Computed values

Calculations on the (101) surface of tetragonal Mo3Ge2Si4 (I4/mmm, tetragonal) (9.6 Å film) with BEEF-vdW (remark: doubtful: it includes the strain energy of another functional's geometry) yield a surface energy γ of 2.3 J m-2.

Calculations on a neutral missing sulfur atom (v_{S}) (site 3 of 3) in monoclinic W3NbS3Se5 (Pm, monoclinic) (24-atom cell) with r²SCAN+rVV10 yield a mean radial shift ⟨Δr⟩ of the defect's first neighbours (negative if inward) of -0.031 angstrom and a maximum host-atom displacement of 0.056 angstrom.

Calculations on cubic Pb3CdS4 (Pm-3m, cubic) with SCAN+rVV10 yield a mean atomic volume of 25 Å³ per atom.

With r²SCAN+D3(BJ)-ATM, we obtain for lithium at the zinc position (Li_{Zn}) in tetragonal Zn2Au3Ti (P4/mmm, tetragonal) (1 in 8) a ΔE_sub of -0.8 eV.

Calculations on a nanosheet of monoclinic Pt4S2Se3Te3 (Cm, monoclinic) (2 layers) with r2SCAN (remark: doubtful) yield a WF of 4.2 eV.

With LDA, we obtain for the (110) surface of tetragonal ZnNb2Hf2 (I4/mmm, tetragonal) (4.7 Å film) a DOS near EF (about ±0.2 eV) of 1.116 states/eV per atom.

With LDA, we obtain for a neutral N vacancy in TiVN (P3m1) (27-atom cell, from the pure elements) (remark: doubtful: it includes the strain energy of another functional's geometry) an E_form of 5.0 eV.

With r2SCAN, we obtain for the (11-20) surface of trigonal Bi2ZrHf3P2 (P3m1, trigonal) (7.6 Å film) an average nearest-neighbour interatomic distance of 2.613 angstrom, a film thickness (nucleus to nucleus) of 6.501 angstrom and a shortest interatomic distance of 2.472 angstrom.

With HSE06, we obtain for tetragonal IrBaGe (P4/nmm, tetragonal) (remark: doubtful: it includes the strain energy of another functional's geometry) a ΔEf of -0.7 eV/atom.

With r2SCAN, we obtain for the (11-20) surface of trigonal FeNaO6I (P312, trigonal) (5.0 Å film) a maximum local spin moment of 2.824 μ_B.

With HSE06, we obtain for Cl substituting for S (next to 3 Mg and 1 Zn) in MgZn2S3 (P63mc) (16.7% Cl) (remark: doubtful: the moment doesn't fit the electron count, so bands are partly filled on this k-mesh) a theoretical largest gap near EF of 1.103 eV, a theoretical E_LUMO − E_HOMO of 0.000 eV, a net μ_spin per cell of 0.556 μ_B and a maximum local spin moment of 0.060 μ_B.

Calculations on a neutral missing chromium atom (v_{Cr}) in tetragonal Al5CoCr (P4/mmm, tetragonal) (28-atom cell, from the pure elements) with r2SCAN yield an E_form of 0.8 eV.

With BEEF-vdW, we obtain for germanium at the lead position (Ge_{Pb}) in triclinic PbK2SeTe (P-1, triclinic) (1 in 6) (remark: doubtful: it includes the strain energy of another functional's geometry) a ΔE_sub of 0.3 eV.

With PET-OMAD-S (machine-learned potential), we obtain for tetragonal Pt4V (I4/m, tetragonal) a mean atomic volume of 14 Å³ per atom.

With optB88-vdW, we obtain for tetragonal Pt8Sb (I4/mmm, tetragonal) a DOS near EF (about ±0.4 eV) of 0.971 states/eV per atom.

Calculations on monoclinic SnPd6As (C2/m, monoclinic) with PBEsol yield a DOS near EF (about ±0.4 eV) of 0.542 states/eV per atom.

Calculations on the (100) surface of tetragonal CaRbCsCl4 (I4mm, tetragonal) (5.3 Å film) with GAM yield a VBM depth below vacuum of 6.3 eV.

Calculations on the (10-10) surface of Y2Fe3Al (P63/mmc) (4.5 Å film) with r2SCAN yield a total magnetic moment per atom of 1.1 μ_B/atom.

With HSE06, we obtain for yttrium at the zirconium position (Y_{Zr}) in cubic BiGaZr6 (Pm-3, cubic) (1 in 24) a DOS near EF (about ±0.4 eV) of 0.934 states/eV per atom.

Calculations on B substituting for Ge in BaSrGeS4 (P21/m) (25% B) with rev-vdW-DF2 yield a theoretical largest gap near EF of 2.216 eV and a theoretical E_LUMO − E_HOMO of 0.000 eV.

With r2SCAN, we obtain for Sn substituting for Ti (3-fold site) in Ti8C5 (R-3m) (1 in 16) a ΔE_sub of 2.3 eV.

Calculations on a neutral Si vacancy in Ta2TiC2Si (I4mm) (30-atom cell) with HSE12s yield a DOS near EF (about ±0.4 eV) of 0.310 states/eV per atom.

With HSE06, we obtain for arsenic at the tin position (As_{Sn}) in rock salt stannous selenide (1 in 16) (remark: doubtful: the cells may differ in a second way, such as a distortion that only some of them made, so their differences needn't come from the stated change) a ΔE_sub of 1.5 eV.

With LDA, we obtain for neutral antisite rhodium on the nickel sublattice (Rh_{Ni}) in cubic Ni4RhTa (F-43m, cubic) (24-atom cell) a DOS near EF (about ±0.4 eV) of 1.061 states/eV per atom.